## Sr$_{10}$V$_6$O$_{25}$ (space group P$\bar{6}$)
r2SCAN, with faces that a learned potential relaxed and DFT didn't results
formation energy of a 5 nm particle, from slabs that a learned potential relaxed and DFT didn't: -3.001 eV per atom